DFT results

CaCuGaAl2 in I4mm by PET-OMat-S (machine-learned potential) → second-order elastic constant C44 49.77 GPa, polycrystalline Poisson's ratio ν (Hill average) 0.255, longitudinal wave velocity of the polycrystalline aggregate 5.510 km/s, isotropic aggregate VS 3.159 km/s, ΘD (elastic) 393.0 K